Simulation summary

rock-salt ZrN
functional: DFT (PBE)
energy of formation: -1.74 eV per atom
experiment: formation enthalpy -365.5 kJ/mol (298 K)